| Compound | Symmetry | Theory | Remark | Formation energy [eV/atom] |
|---|---|---|---|---|
| FeHf$_{2}$KO$_{6}$ | Amm2, no. 38 | r2SCAN+rVV10 | not the ground state; doubtful: it includes the strain energy of another functional's geometry | -2.77 |
| BiGaO$_{4}$ | P3$_{1}$21, no. 152 | r²SCAN | doubtful: it includes the strain energy of another functional's geometry | -1.13 |
| Mg$_{2}$S$_{3}$SeSn$_{2}$ | Cm, no. 8 | DFT-LDA | - | -1.00 |
| B$_{2}$CoPd$_{3}$ | Fmm2, no. 42 | MACE-MPA-0 (machine-learned potential) | - | -0.03 |